Formula	Symmetry	System	Functional	Remark	Result
monoclinic ZrO2	P21/c	C on O's site next to Ga on Zr's site, in its lowest form at each charge	DD-r2SCAN	not checked against measurements	lowest principal value of the elastic dipole (positive if it expands the crystal) (charge +1, Fermi level at the valence band top) -7.5 eV; middle principal value of the elastic dipole (positive if it expands the crystal) (charge +1, Fermi level at the valence band top) -1.6 eV; highest principal value of the elastic dipole (positive if it expands the crystal) (charge +1, Fermi level at the valence band top) 10.0 eV
amorphous SiO2 (1.4 free OH nm⁻²)	-	one impact of a neutral 25 eV Ne atom, incident along the normal, aimed at a point 0.1 Å from the highest Si atom, on a line that passes 1.28 Å from O at the top and 1.96 Å from H 0.1 Å above the top, slab at 0 K, at the moment of the greatest force on the projectile	r2SCAN+rVV10 on r2SCAN geometries	not checked against measurements; one trajectory, not a mean; a learned potential made the glass	potential energy (relative to the slab at rest and the projectile far away) 13.01 eV
Ga2O3 with an amorphous structure	-	metal with a share of the trapped electrons at interstitial H (charge -1; with two electrons trapped on metals)	HSE06 ΔSCF on r2SCAN geometries	not checked against measurements; a learned potential made the glass; without the cell's charged background, about 0.2 eV higher per unit of positive charge; some sites may ionize in a larger cell; most sites include a lasting rearrangement of the glass	core-level Ga 2p binding-energy shift (relative to its element's mean in the defect-free film, mean over 60 sites where that is Ga) -0.63 eV; core-level Ga 2p binding-energy shift (relative to its element's mean in the defect-free film, lowest of 60 sites where that is Ga) -1.89 eV; core-level Ga 2p binding-energy shift (relative to its element's mean in the defect-free film, highest of 60 sites where that is Ga) 0.24 eV; core-level Ga 2p binding-energy shift (relative to its element's mean in the defect-free film, mean over the 45 sites where it's bonded to 3 O) -0.63 eV; core-level Ga 2p binding-energy shift (relative to its element's mean in the defect-free film, mean over the 14 sites where it's bonded to 4 O) -0.66 eV
Rh(MeCp)(chd) adsorbed on Rh(211) precovered with 7.9 O per nm²	-	1.78 nm² cell, chd: 1,3-cyclohexadiene	r2SCAN+rVV10//rev-vdW-DF2	the same calculation in rev-vdW-DF2 missed its lab check on clean surfaces; the layer rearranges into a higher form than its reference, and a lower one may exist; an adsorbate's ring lies on the surface, and has nearly left its metal; the slab's lower magnetic state isn't used	adsorption energy (negative if bound) -1.67 eV
single Sr atom on freestanding 1H-phase MoS2 monolayer with both S atoms removed from each of two neighbouring columns	-	-	HSE06+rVV10 on r2SCAN+rVV10 geometries	not checked against measurements; assumes that the spin changes freely	barrier to pass through the sheet from where it lands 4.22 eV
Mg at the Σ3 (111)[1-10] symmetric tilt grain boundary in fcc Ir	-	one solute atom per 0.77 nm²	r2SCAN meta-GGA	not checked against measurements	free-surface segregation energy from a substitutional site in bulk Ir (negative if bound) (solute at its most stable site on either fracture surface) -0.71 eV
H-covered InN(000-1)	-	reaction Ga(CH3)3(g) + H* → Ga(CH3)2* + CH4(g) (exchange with a surface group; the molecule's C atom bonds to the surface group's H atom, and the rest of the molecule stays on the surface) at a surface N atom, H on three top atoms in four, 1.30 nm² cell	transition-state theory on HSE06-D3(BJ)//r2SCAN+rVV10	not checked against measurements	log10 of the rate of crossing the barrier in s⁻¹ (from the gas at 1 Torr, per free site, 550 °C) 1.9; log10 of the rate of crossing the barrier in s⁻¹ (from the gas at 1 Torr, per free site, 700 °C) 1.7; log10 of the rate constant of crossing the barrier in s⁻¹ (from the adsorbed state, 400 °C) 1.8; log10 of the rate constant of crossing the barrier in s⁻¹ (from the adsorbed state, 550 °C) 4.0; log10 of the rate constant of crossing the barrier in s⁻¹ (from the adsorbed state, 700 °C) 5.5
unsupported 6-cation-layer ZrO2 (-111) slab cleaved from the monoclinic P21/c phase	-	unpassivated slab, 1 substitutional Ta at Zr and 1 substitutional N at O per 44 Å² in-plane cell, dopants in the second cation plane from the surface	r2SCAN+rVV10	not checked against measurements	mean effective coordination number of Ta 6.7; mean bond length of Ta 2.067 Å; mean Bader charge of Ta 2.92 e; mean number of cations bound to N 4; mean bond length of N 2.130 Å; mean Bader charge of N -1.63 e